At the hybrid DFT (HSE06) level, B₂CrO₆Sc (space group No. 148) shows a calculated smallest direct band-gap energy Eg,dir of 4.79 eV. According to hybrid DFT (HSE06), Li₂TaNbO₆ (lithium tantalum niobium oxide) (space group No. 146) has a calculated smallest direct band-gap energy Eg,dir of 5.22 eV, a mass per unit volume of 6.06 g/cc and an energy relative to competing phases of 2 meV atom⁻¹. At the hybrid DFT (HSE06) level, CsAu (space group Fm-3m) shows a calculated smallest direct band-gap energy Eg,dir of 2.36 eV. At the DFT (r2SCAN) level, B₂HfO₅ (space group No. 4) shows a calculated smallest direct band-gap energy Eg,dir of 4.91 eV. At the hybrid DFT (HSE06) level, LaAgO₂ (lanthanum silver oxide) (space group No. 166) shows a calculated smallest direct band-gap energy Eg,dir of 4.29 eV, a mass per unit volume of 5.96 g/cc and an energy relative to competing phases of -23 meV atom⁻¹. At the hybrid DFT (HSE06) level, ZnO (zinc oxide) (space group No. 62) shows a calculated smallest direct band-gap energy Eg,dir of 2.61 eV. When ZnO (wurtzite, P63mc) is measured, the band gap is 3.2 eV. At the r2SCAN0 level, Cs₃ReO₅ (cesium rhenium oxide) (space group No. 19) shows a calculated smallest direct band-gap energy Eg,dir of 5.49 eV, a mass per unit volume of 4.85 g/cc and an energy relative to competing phases of 35 meV atom⁻¹. According to hybrid DFT (HSE06), MgN₄P₂ (space group No. 148) has a calculated smallest direct band-gap energy Eg,dir of 6.26 eV.